Calculated properties

We ran DFT (r2SCAN) on Cs4Sn2S5 in Cm and found that its net spin moment is 0.0 μB/atom.
We ran DFT (r2SCAN) on CuCs₄O₄ in P4̄3m, no. 215 and found that its cell volume per atom is 26 Å³ per atom.
We ran r2SCAN+U on U₄K₃O₁₂ in R3̄m, no. 166 and found that its cell volume per atom is 20 Å³ per atom.
When IrPS in Pca21 is calculated with DFT (PBE), the B0 is 189 GPa.